- fully strained Si<sub>0.75</sub>Ge<sub>0.25</sub> on Si(001), Si atom (bonded to 3 Si at 2.36 to 2.43 Å; 2.1 Å from the defect's centre; 7.5 Å into the Si from the other interface) at a Si vacancy (charge -2; 7.5 Å into the Si from the interface) in a stack: hybrid DFT (HSE06) (remark: one small model of the interface) intrinsic-atomic-orbital (IAO) charge of Si (ground state) -0.11 e
- model 4 of the polar SiO<sub>2</sub>/4H-SiC interfaces, Si atom (bonded to 4 O at 1.61 to 1.64 Å; 4.2 Å from the defect's centre; 2.5 Å into the amorphous SiO2 from the interface at the Si face (0001) of 4H-SiC) at a regular C-C bond with added F (charge +1; 0.2 Å into the 4H-SiC from the interface at the Si face (0001) of 4H-SiC) in a stack: hybrid DFT (HSE06) (remark: one small model of the interface; the passivant doesn't stay bonded at the defect; a bond of the stack has broken; the named bond stays whole, and another breaks) intrinsic-atomic-orbital (IAO) charge of Si (ground state) 1.84 e
- SiO<sub>2</sub>/Si(001) stack (structure 3), Si atom (bonded to 1 H at 1.49 Å and 3 Si at 2.37 to 2.53 Å; bonded to the added H; 3.7 Å into the Si from the interface) at a Si vacancy with added 2 H (charge +2; 2.9 Å into the Si from the interface) in a stack: hybrid DFT (HSE06) (remark: one small model of the interface; atoms move off their sites) intrinsic-atomic-orbital (IAO) charge of Si (ground state) 0.18 e
- bilayer of a-HfO<sub>2</sub> on top of a-SiO<sub>2</sub>, Si atom (bonded to 4 O at 1.59 to 1.71 Å; 3.8 Å from the defect's centre; 0.9 Å into the amorphous SiO2 from the interface) at interstitial O (charge 0; 0.7 Å into the amorphous SiO2 from the interface) in a stack: hybrid DFT (HSE06) (remark: one small model of the interface; includes a wider rearrangement of the stack; atoms move off their sites) intrinsic-atomic-orbital (IAO) charge of Si (ground state) 1.74 e
- HfO2/SiO2 on Si0.75Ge0.25(001) strained to Si, Si atom (bonded to 1 H at 1.49 Å, 1 O at 1.68 Å, 1 Si at 2.34 Å and 1 Ge at 2.42 Å; bonded to the added H; 0.3 Å into the Si0.75Ge0.25 from the Si0.75Ge0.25/SiO2 interface at the channel's upper face) at an O vacancy with added H and OH (charge 0; 0.2 Å into the amorphous SiO2 from the Si0.75Ge0.25/SiO2 interface at the channel's upper face) in a stack: hybrid DFT (HSE06) (remark: one small model of the interface; the alloy is an ordered stand-in) intrinsic-atomic-orbital (IAO) charge of Si (ground state) 0.76 e